When beta-Si3N4 [P63/m] is calculated with a calculation of effective masses (r2SCAN on HSE06's structure, without spin-orbit coupling), the minimum eigenvalue of the hole effective-mass tensor is 0.91 m_e, the largest principal effective mass of holes is 1.83 m_e, the separation ΔE between the top valence band and the next lower band at the hole band edge is 1.18 eV, the minimum vertical separation between the two lowest conduction bands near the CBM (r2SCAN) is 0.21 eV and the smallest separation ΔE_min to the next band for near-edge hole states is 0.53 eV. When In2Zr(BO3)2 [#148] is calculated with a calculation of effective masses (r2SCAN on HSE06's structure, without spin-orbit coupling), the minimum eigenvalue of the hole effective-mass tensor is 3.12 m_e, the largest principal effective mass of holes is 5.18 m_e, the separation ΔE between the top valence band and the next lower band at the hole band edge is 2.29 eV, the smallest vertical gap to the next band up among states near the conduction band edge is 0.83 eV, the smallest separation ΔE_min to the next band for near-edge hole states is 1.90 eV and the splitting between the spin-up and spin-down conduction band minima is 0.00 eV.